Simulation summary

According to DD-RSH-CAM, the S_As defect in zinc blende GaAs (remark: this method missed its lab check) has a highest stable charge of 1 e and a lowest stable charge of 0.00 e.
At the r2SCAN with HSE06 band edges level, Cr on Hf's site in monoclinic HfO2 (P21/c) (remark: a further charge may be stable; this method missed its lab check) shows a highest stable charge of 2 e and a lowest stable charge of -2 e.
At the r2SCAN+rVV10 with HSE06 band edges level, the C_Se defect in alpha-GeSe (remark: a further charge may be stable) shows a highest stable charge of 0.00 e and a lowest stable charge of -2 e.
At the DD-RSH-CAM level, the B_Se defect in 2H-WSe2 shows a highest stable charge of 0.00 e and a lowest stable charge of -1 e.
According to DD-RSH-CAM, the Sn_B defect in Al7BN8 (Cm, #8) (alloy with ordered site occupancies) (remark: this method missed its lab check) has a highest stable charge of 1 e and a lowest stable charge of -1 e.
According to hybrid DFT (HSE06), interstitial W in GaAl7N8 (Cm) (an ordered alloy) (remark: a lower state may be missing; a charge may not be stable; a further charge may be stable; this method missed its lab check) has a highest stable charge of 5 e and a lowest stable charge of -2 e.
At the r2SCAN with HSE06 band edges level, the Ca_Y defect in cubic Y2O3 (Ia-3, #206) (substitutional site 8a, coordination number 6 with O ligands, mean bond length at the site 2.28 Å) (remark: a further charge may be stable; this method missed its lab check) shows a highest stable charge of 0.00 e and a lowest stable charge of -1 e.
At the DD-RSH-CAM level, Hf on Pb's site in Pb2ZrTiO6 (R3m) (on the 3a site with 9 O neighbours at a mean 2.77 Å) (remark: a lower state may be missing; a further charge may be stable) shows a highest stable charge of 2 e and a lowest stable charge of 0.00 e.
At the r2SCAN+rVV10 with HSE06 band edges level, the Cl_Te defect in tellurobismuthite (Bi2Te3) (substitutional site 3a, coordination number 6 with Bi ligands, mean bond length at the site 3.27 Å) (remark: this method missed its lab check) shows a highest stable charge of 1 e and a lowest stable charge of 0.00 e.
According to hybrid DFT (HSE06), the Cl_i defect in In3AlAs4 (P-43m, #215) (alloy with ordered site occupancies) (remark: a lower state may be missing; this method missed its lab check) has a highest stable charge of 1 e and a lowest stable charge of -1 e.
According to DD-RSH-CAM, interstitial As in WO3 (P21/c) (remark: a lower state may be missing; a further charge may be stable; this method missed its lab check) has a highest stable charge of 3 e and a lowest stable charge of 0.00 e.
According to r2SCAN with HSE06 band edges, the As_Nb defect in ζ-Nb2O5 (remark: the carriers may be the host's own; a charge may not be stable; a further charge may be stable) has a highest stable charge of 4 e.
At the r2SCAN with HSE06 band edges level, the Be_Al defect in ScAl7N8 (Cm, #8) (chemically ordered alloy, 2a site, 4 N neighbors, mean bond length 1.91 Å) (remark: this method missed its lab check) shows a highest stable charge of 1 e and a lowest stable charge of -1 e.
At the DD-RSH-CAM level, the Mn_Si defect in 3C-SiC (F-43m, #216) (remark: this method missed its lab check) shows a highest stable charge of 1 e and a lowest stable charge of -2 e.
According to DD-RSH-CAM, the N_i defect in ZrO2 (Pca2_1, #29) (remark: a lower state may be missing; a further charge may be stable; this method missed its lab check) has a highest stable charge of 3 e and a lowest stable charge of -3 e.
According to DD-RSH-CAM, the Ge_Cd defect in zinc blende CdS (F-43m, #216) (remark: a further charge may be stable) has a highest stable charge of 2 e and a lowest stable charge of 0.00 e.
According to DD-RSH-CAM, the Al_i defect in hexagonal BN (remark: a lower state may be missing; a further charge may be stable; this method missed its lab check) has a highest stable charge of 3 e and a lowest stable charge of -1 e.
According to DD-RSH-CAM, P on O's site in α-Ga2O3 (R-3c) (remark: this method missed its lab check) has a highest stable charge of 7 e and a lowest stable charge of -1 e.
According to hybrid DFT (HSE06), the Cu_i defect in rhombohedral AlF3 (remark: a lower state may be missing; this method missed its lab check) has a highest stable charge of 2 e and a lowest stable charge of -1 e.
At the DD-RSH-CAM level, Te on As's site in zinc-blende InAs (F-43m) (remark: a further charge may be stable; this method missed its lab check) shows a highest stable charge of 1 e and a lowest stable charge of 0.00 e.
According to r2SCAN+rVV10 with HSE06 band edges, As on S's site in 2H-WS2 (P63/mmc) (remark: this method missed its lab check) has a highest stable charge of 0.00 e and a lowest stable charge of -1 e.
At the r2SCAN with HSE06 band edges level, the Fe_i defect in HfZrO4 (P-1, #2) (alloy with ordered site occupancies) (remark: a lower state may be missing; a further charge may be stable) shows a highest stable charge of 4 e.
At the DD-RSH-CAM level, the Mn_Ti defect in anatase TiO2 (remark: this method missed its lab check) shows a highest stable charge of 3 e and a lowest stable charge of -1 e.
According to r2SCAN with HSE06 band edges, the Re_Zn defect in wurtzite ZnO (P6_3mc, #186) (remark: a charge may not be stable; a further charge may be stable) has a highest stable charge of 4 e.
According to DD-RSH-CAM, Ge on As's site in CuAu-ordered GaAlAs2 (P-4m2) (an ordered alloy) (remark: a further charge may be stable; this method missed its lab check) has a highest stable charge of 0.00 e and a lowest stable charge of -1 e.
At the r2SCAN with HSE06 band edges level, the Al_i defect in paratellurite (TeO2) (remark: a lower state may be missing; a further charge may be stable) shows a highest stable charge of 3 e and a lowest stable charge of 1 e.
According to hybrid DFT (HSE06), the Mo_In defect in wurtzite InN (P6_3mc, #186) (remark: a further charge may be stable; this method missed its lab check) has a highest stable charge of 3 e and a lowest stable charge of 0.00 e.
According to hybrid DFT (HSE06), the Ta_Mg defect in sellaite (MgF2) has a highest stable charge of 3 e and a lowest stable charge of 0.00 e.
At the DD-RSH-CAM level, the H_i defect in rhombohedral MoS2 (remark: a lower state may be missing; not checked against measurements) shows a highest stable charge of 1 e and a lowest stable charge of -1 e.
According to DD-RSH-CAM, I on Se's site in GeAsSe (Pnna) (remark: this method missed its lab check) has a highest stable charge of 1 e and a lowest stable charge of -1 e.
According to DD-RSH-CAM, the Re_Si defect in beta-Si3N4 (P6_3/m, #176) (remark: a further charge may be stable) has a highest stable charge of 2 e.
According to hybrid DFT (HSE06), the As_O defect in α-Al2O3 (remark: a further charge may be stable; not checked against measurements) has a highest stable charge of 5 e and a lowest stable charge of -1 e.